Computed values

At the HSE06 ΔSCF on r²SCAN+rVV10 geometries level, a C atom (in a molecule with no bond to the surface; bonded to 3 H and C; one of 2 alike) of intact adsorbed Hf(MeCp)2Me(OMe) on CH3-functionalized a-SiO2 with 4.1 Si-CH3 sites per nm² (coverage 0.69 per nm²) (remark: not checked against measurements; one small patch, and a learned potential made the glass) shows a core-level C 1s binding-energy shift (relative to C bonded to 3 H and C in gaseous Hf(MeCp)2Me(OMe)) of -0.91 eV.